Computed values

Task: estimate the HSE06 on r2SCAN geometries result for beryllium interstitial at the Ga-core 90-degree Shockley partial in cubic gallium arsenide (GaAs) (space group F-43m) (Burgers vector 1/6⟨112⟩, line along ⟨110⟩, glide plane (111), core structure: glide set, with the double-period reconstruction, one defect per 16.0 Å of line) (remark: the same calculation in r2SCAN missed its lab check in Si).
Answer: binding energy to the dislocation in charge state 0 (positive = attractive) 1.21 eV

Task: estimate the DFT-LDA result for an α-In2Se3-type monolayer of AlInSeTe2 (Te-Al-Se-In-Te from the bottom) (the polar form is the one with its fourfold metal below, in a form with sixfold metals and the middle anion centred (AbCaB), on its own relaxed lattice) (remark: not checked against measurements; the gap closes away from the polar form, so it's sensitive to the k-mesh).
Answer: ΔE relative to the polar phase 250.59 meV per 5-atom cell

Q: What does harmonic transition-state theory on RPBE//rev-vdW-DF2 give for the reaction Al(Me-amd)Cl2* → Al(Me-amd)Cl* + Cl* on Al-terminated NiAl(100) (Me-amd: N,N'-dimethylacetamidinate)?
A: The log10 k_f(200 °C) in s⁻¹ is 8.3, the log10 k_f(300 °C) in s⁻¹ is 9.1, the log10 k_f(400 °C) in s⁻¹ is 9.7, the 300 °C reverse rate constant per site at unit coverages, log10(k/s⁻¹) is 6.5 and the reactive sticking coefficient at 300 °C (log10) is -0.1.

Task: estimate the r2SCAN+rVV10 result for the reaction N2H4(g) → N2H3* + H* (dissociative adsorption; N2H3 goes to the In atom and H to the N atom) at two bonded surface atoms (bare In and bare N) on clean InN(11-20) surface (1.40 nm² cell).
Answer: r(N-In), bond formed, in the product geometry 2.15 Å and r(H-N), bond formed, in the product geometry 1.02 Å